compound & system & functional & remark & result \\
\hline
amorphous ternary oxide containing gallium and zinc in a mole ratio of 1 to 5 & O atom (bonded to 1 Ga and 2 Zn; 3.06 Å from the defect) at an O vacancy with one H 2.4 Å away (charge -1; as H on metal; the missing O was bonded to 4 Zn; the metals nearest to the vacant site are Zn at 1.6 Å, Zn at 1.6 Å, Zn at 1.8 Å, Zn at 2.3 Å and Zn at 3.2 Å) & LAK on r2SCAN geometries & such values missed their lab check; a learned potential made the glass; the structure isn't a minimum in HSE06; it may ionize in a larger cell; metals trap two of the electrons, and in HSE06 such forms are almost never as stable as charge +1 & quadrupole coupling C_Q of ¹⁷O 4.30 MHz \\
zincblende Zn$_{0.67}$Mg$_{0.33}$O with 12.5% Al and 6.25% charge-compensating vacancies on the cation sublattice & stress-free, one quasi-random Zn23Mg16Al6O48 cell & r2SCAN+rVV10 & - & effective coordination number of Zn 3.9; mean bond length of Zn 1.962 Å; effective coordination number of Mg 3.9; mean bond length of Mg 1.958 Å; effective coordination number of Al 3.9; mean bond length of Al 1.780 Å \\
hexagonal CdS & iridium replacing cadmium & r2SCAN+rVV10 with HSE06 band edges & such peaks were too low in GaN & emission peak if radiative (electron capture at charge +1) 0.77 eV \\
N dangling bond (backed by two Si) near the interface of Si$_{3}$N$_{4}$ on the polar faces of GaN & 5.4 Å into the amorphous Si3N4 from interface 1, the Ga face, (0001), of GaN against Si3N4 & HISS & one site in one model; the same calculation in HSE06 missed its lab check & transition level above valence band of GaN (+1/0) 1.91 eV; transition level above valence band of GaN (0/-1) 2.21 eV \\
the gas-phase protolysis Pt(CH3)3Cp + HBr → Pt(CH3)2CpBr + CH4 & - & r2SCAN-D4//ωB97X-D3(BJ) & the same calculation in ωB97M-V missed its lab check on activation energies & transition-state enthalpy at 298 K (relative to the separated reactants, singlet path, step 1 of 2) 81.5 kJ/mol \\
the reactant complex of the gas-phase protolysis AlH(CH3)F + HF → AlHF2 + CH4 & singlet & r2SCAN-D4//ωB97X-D3(BJ) & not checked against measurements & enthalpy at 298 K relative to the separated reactants -54.5 kJ/mol \\
the reaction HCHO* → CH2* + O* on Si/Ti-terminated C54-TiSi2(131) (axes a < b < c) & - & harmonic transition-state theory on RPBE//rev-vdW-DF2 & - & log10 of the forward rate constant in s⁻¹ (200 °C) 4.5; log10 of the forward rate constant in s⁻¹ (300 °C) 6.0; log10 of the forward rate constant in s⁻¹ (400 °C) 7.0; log10 of the backward rate constant in s⁻¹ (300 °C, per site at unit coverages) -6.5; log10 of the reaction probability per collision from the gas (300 °C) 0.0 \\
a free-standing (010) film of 6 cation layers cut from polar orthorhombic (Pca21) HfO2 & polar axis c, 2×1 cell, bare, doped with 2 La for Hf and 1 O vacancy per 53 Å² cell, dopants in the middle layers & PBEsol on r2SCAN+rVV10 geometries & not checked against measurements; includes the doped film's leaving its phase; its sign can depend on which middle layer the dopants took & change on doping in the vacuum-level step (face with the higher vacuum level before doping minus face with the lower vacuum level before doping) -1.57 eV \\